one Na atom on free-standing pristine monolayer 1H-WSe2, at 6% biaxial tension, where it lands, in a periodic sheet of 81 atoms
functional: HSE06+rVV10 on r2SCAN+rVV10 geometries
remark: the spin state depends on the k-mesh
highest filled level relative to the vacuum (on the atom's side): -4.17 eV
lowest empty level relative to the vacuum (on the atom's side): -3.89 eV

Al(N(CH₃)₂)3(ad) + RuF₅(ad) → Al(N(CH₃)₂)3F(ad) + RuF₄(ad) on RuAl(110) (Al/Ru-terminated)
functional: harmonic transition-state theory on rev-vdW-DF2
remark: this method missed its lab check on barriers; the barrier may be far too high, as the top wasn't joined to the reactant; no saddle, as the path falls straight to the products; further bonds break past the saddle
log10 of the forward rate constant in s⁻¹ (200 °C, per site at unit coverages): 9.0
log10 of the forward rate constant in s⁻¹ (300 °C, per site at unit coverages): 9.8
log10 of the forward rate constant in s⁻¹ (400 °C, per site at unit coverages): 10.3
log10 of the backward rate constant in s⁻¹ (300 °C, per site at unit coverages): -1.6

the reaction CH3CH2OH* → CH3CH2O* + H* on Pt(111)
functional: rev-vdW-DF2
O-H distance in the transition state (breaking bond): 1.64 Å
magnitude of the transition state's imaginary frequency (rigid slab): 416 cm-1
net Bader charge on the adsorbate in the transition state: -0.11 e
zero-point correction to the forward barrier: -0.17 eV

titanium monosilicide (TiSi) (Pnma), vacancy-assisted lithium migration, on the Si site, paired with a V_Si, axes b < c < a
functional: RPBE on r2SCAN geometries
remark: the same calculation in r2SCAN missed its lab check
activation energy of diffusion at a fixed vacancy concentration: 2.36 eV

monoclinic P21/c ZrO₂ co-doped with Ca (3.12%) and W (3.12%) on the cation sublattice, fully relaxed, single Zr₃₀CaWO₆₄ SQS
functional: r2SCAN meta-GGA
remark: not checked against measurements
energy relative to the polar Pca21 phase: -44.2 meV per formula unit

Mo(acac)3 adsorbate on the (110) face of Mo bearing an adlayer of 14.3 aluminum atoms per square nanometer, 1.75 nm² cell, acac: acetylacetonate
functional: rev-vdW-DF2
remark: this method missed its lab check on clean surfaces; it binds differently on the clean surface
change in adsorption energy from the clean surface (positive if weaker): 6.15 eV

non-polar orthorhombic (Pbcn) HfO2 with Ba on 3.12% of the cation sites and Mo on 3.12% of the cation sites, stress-free, one quasi-random Hf30BaMoO64 cell
functional: HSE06 on r2SCAN+rVV10 geometries
remark: not checked against measurements
energy relative to the polar Pca21 phase: -31.3 meV per formula unit

chlorine incorporated in place of oxygen in an amorphous oxide of In, Ga and Zn in the atomic ratio 1:3:6, O site originally coordinated by Ga (1.83 Å), Zn (2.04 Å) and In (2.13 Å)
functional: DD-PBE0
remark: a learned potential made the glass; not checked against measurements; one site in one model
Fermi level, counted upwards from the conduction band minimum, at which the ion takes two electrons and parts into a neutral O vacancy and a distant ion (charge +1): 0.18 eV